{"compound": "La1 Pd2 Pt1", "space_group": "P4/mmm", "method": "DFT-r2SCAN", "lanthanum 5d occupation number per atom": 2.2, "occupied La 5d band centre relative to EF [eV]": -3.10, "lanthanum 4f occupation number per atom": 0.3, "occupied La 4f band centre relative to EF [eV]": -2.37, "palladium 4d occupation number per atom": 9.3, "occupied Pd 4d band centre relative to EF [eV]": -2.57}
{"compound": "Hg1 Np1 O8 Te2", "space_group": "C2/m", "method": "r2SCAN+rVV10", "mercury 5d occupation number per atom": 9.8, "centre of gravity of the occupied Hg 5d states with respect to the top of the valence band [eV]": -5.73, "neptunium 6d occupation number per atom": 1.7, "centre of gravity of the occupied Np 6d states with respect to the top of the valence band [eV]": -4.21, "neptunium 5f occupation number per atom": 3.7, "centre of gravity of the occupied Np 5f states with respect to the top of the valence band [eV]": -1.79}
{"compound": "Cs1 O8 P2 W1", "space_group": "C2/m", "method": "r2SCAN+U", "cesium 5p occupation number per atom": 6.0, "centre of gravity of the occupied Cs 5p states with respect to the top of the valence band [eV]": -6.46, "tungsten 5d occupation number per atom": 3.2, "centre of gravity of the occupied W 5d states with respect to the top of the valence band [eV]": -5.31, "phosphorus 3p occupation number per atom": 1.1, "centre of gravity of the occupied P 3p states with respect to the top of the valence band [eV]": -6.32}
{"compound": "Au2InAl", "space_group": "R-3m", "method": "DFT-r2SCAN", "gold 5d occupation number per atom": 9.6, "occupied Au 5d band centre relative to EF [eV]": -4.97, "indium 5s occupation number per atom": 1.3, "occupied In 5s band centre relative to EF [eV]": -5.23, "indium 5p occupation number per atom": 2.1, "occupied In 5p band centre relative to EF [eV]": -3.78}
{"compound": "Al4 Ni1 Zn1", "space_group": "I41/amd", "method": "DFT-r2SCAN", "nickel 3d occupation number per atom": 8.9, "occupied Ni 3d band centre relative to EF [eV]": -2.50, "zinc 3d occupation number per atom": 9.9, "occupied Zn 3d band centre relative to EF [eV]": -8.10, "aluminum 3p occupation number per atom": 2.3, "occupied Al 3p band centre relative to EF [eV]": -3.57}
{"compound": "Pt9 Ta2 Zn1", "space_group": "P4/mmm", "method": "DFT-r2SCAN", "tantalum 5d occupation number per atom": 3.8, "occupied Ta 5d band centre relative to EF [eV]": -4.63, "platinum 5d occupation number per atom": 9.0, "occupied Pt 5d band centre relative to EF [eV]": -4.20, "zinc 3d occupation number per atom": 10, "occupied Zn 3d band centre relative to EF [eV]": -7.60}
{"compound": "Ge10 Ir4 Lu5", "space_group": "P4/mbm", "method": "DFT-r2SCAN", "germanium 4s occupation number per atom": 1.3, "occupied Ge 4s band centre relative to EF [eV]": -9.18, "germanium 4p occupation number per atom": 2.8, "occupied Ge 4p band centre relative to EF [eV]": -3.70}
{"compound": "Au11 Ba1 Pd1", "space_group": "C2/m", "method": "DFT-r2SCAN", "barium 5p occupation number per atom": 6.0, "occupied Ba 5p band centre relative to EF [eV]": -13.35, "palladium 4d occupation number per atom": 9.5, "occupied Pd 4d band centre relative to EF [eV]": -2.46, "gold 5d occupation number per atom": 9.8, "occupied Au 5d band centre relative to EF [eV]": -4.12}
{"compound": "Al1 P3", "space_group": "R-3m", "method": "DFT-r2SCAN", "aluminum 3p occupation number per atom": 1.8, "phosphorus 3p occupation number per atom": 3.5, "occupied P 3p band centre relative to EF [eV]": -3.92}
{"compound": "Na(CH4ON2)Cl·H2O", "space_group": "C2", "method": "r2SCAN+rVV10", "hydrogen 1s occupation number per atom": 0.4, "centre of gravity of the occupied H 1s states with respect to the top of the valence band [eV]": -6.84, "chlorine 3p occupation number per atom": 5.7, "centre of gravity of the occupied Cl 3p states with respect to the top of the valence band [eV]": -0.88}
{"compound": "FeCoP2", "space_group": "Pmn21", "method": "DFT-r2SCAN", "iron 3d occupation number per atom": 7.1, "occupied Fe 3d band centre relative to EF [eV]": -2.17, "cobalt 3d occupation number per atom": 8.0, "occupied Co 3d band centre relative to EF [eV]": -2.56, "phosphorus 3p occupation number per atom": 3.5, "occupied P 3p band centre relative to EF [eV]": -5.29}
{"compound": "Pd15PtZn4", "space_group": "P4/mmm", "method": "DFT-r2SCAN", "palladium 4d occupation number per atom": 9.4, "occupied Pd 4d band centre relative to EF [eV]": -2.62, "platinum 5d occupation number per atom": 9.0, "occupied Pt 5d band centre relative to EF [eV]": -2.74, "zinc 3d occupation number per atom": 10, "occupied Zn 3d band centre relative to EF [eV]": -6.98}